4H-silicon carbide [P63mc, no. 186], C antisite on the Si site next to an interstitial F atom, Si(h) site, total magnetization 1 μ_B (q = 0) and 0 μ_B (q = -1), metastable structure at q = -1 by r2SCAN meta-GGA (remark: one charge is never the lowest (negative U); the pair isn't bound at some charges; such values missed their lab check) -> E_rel (q = 0, from the q = -1 geometry) 0.93 eV, electron–phonon coupling strength (Huang–Rhys factor) in charge state 0, from the geometry of charge state -1 23, effective vibrational energy ħΩ of the charge 0 state along the 0/-1 configuration coordinate 38 meV, E_rel (q = -1, from the q = 0 geometry) 0.46 eV, electron–phonon coupling strength (Huang–Rhys factor) in charge state -1, from the geometry of charge state 0 12, effective vibrational energy ħΩ of the charge -1 state along the 0/-1 configuration coordinate 32 meV
HfZrO4 [Pc], Y on Zr's site next to a vacancy of O, on the O site with 1 Hf + 2 Zr neighbours at a mean 2.11 Å, net spin 1 μB at charge 0 and 0 μB at charge -1, in a metastable form at charge -1 by r2SCAN meta-GGA (remark: the pair isn't bound at some charges; such values missed their lab check) -> E_rel (q = 0, from the q = -1 geometry) 0.83 eV, electron–phonon coupling strength (Huang–Rhys factor) in charge state 0, from the geometry of charge state -1 21, effective vibrational energy ħΩ of the charge 0 state along the 0/-1 configuration coordinate 31 meV, E_rel (q = -1, from the q = 0 geometry) 0.77 eV, electron–phonon coupling strength (Huang–Rhys factor) in charge state -1, from the geometry of charge state 0 20, effective vibrational energy ħΩ of the charge -1 state along the 0/-1 configuration coordinate 30 meV
corundum (alumina), F on the O site next to a missing O atom, total spin moment of 0 μB in the +3 charge state and 1 μB in the +2 charge state, with a metastable structure in the +2 charge state by DD-r²SCAN (remark: the pair isn't bound at some charges; such values missed their lab check) -> E_rel (q = +3, from the q = +2 geometry) 1.82 eV, electron–phonon coupling strength (Huang–Rhys factor) in charge state +3, from the geometry of charge state +2 31, effective vibrational energy ħΩ of the charge +3 state along the +3/+2 configuration coordinate 53 meV, E_rel (q = +2, from the q = +3 geometry) 1.75 eV, electron–phonon coupling strength (Huang–Rhys factor) in charge state +2, from the geometry of charge state +3 30, effective vibrational energy ħΩ of the charge +2 state along the +3/+2 configuration coordinate 52 meV
monoclinic HfO2 [P21/c], C on O's site next to La on Hf's site, on the O site with 4 Hf neighbours at a mean 2.20 Å, net spin 0 μB at charge -1 and 1 μB at charge -2, in a metastable form at charge -2 by r2SCAN meta-GGA (remark: a lower electronic state was found; from an extrapolated curve; such values missed their lab check) -> E_rel (q = -2, from the q = -1 geometry) 2.53 eV, electron–phonon coupling strength (Huang–Rhys factor) in charge state -2, from the geometry of charge state -1 88
silicon (Si), substitutional Pt impurity next to a substitutional Te impurity, N↑ − N↓ equivalent to 0 μB at q = +2 and 1 μB at q = +1 by r2SCAN meta-GGA (remark: such values missed their lab check) -> E_rel (q = +2, from the q = +1 geometry) 0.11 eV, electron–phonon coupling strength (Huang–Rhys factor) in charge state +2, from the geometry of charge state +1 6.5, effective vibrational energy ħΩ of the charge +2 state along the +2/+1 configuration coordinate 17 meV, E_rel (q = +1, from the q = +2 geometry) 0.09 eV, electron–phonon coupling strength (Huang–Rhys factor) in charge state +1, from the geometry of charge state +2 5.2, effective vibrational energy ħΩ of the charge +1 state along the +2/+1 configuration coordinate 17 meV